First-principles data

r²SCAN shifted to the HSE06 gap predicts that bismuth dioxide in Pnna, #52 has a refractive index along the a axis at 589 nm of 2.63, a n$_{b}$(589 nm) of 2.77 and a refractive index n in the crystallographic c direction at λ = 589 nm of 2.57.
r²SCAN+rVV10 shifted to the HSE06 gap gives C$_{5}$H$_{9}$NO$_{3}$S in P$\bar{1}$, #2 a refractive index at 589 nm for light polarized at 26° to b of 1.54, a refractive index n for 589 nm light polarised at 53° to the c axis of 1.72 and a refractive index n for 589 nm light polarised at 40° to the c axis of 1.95.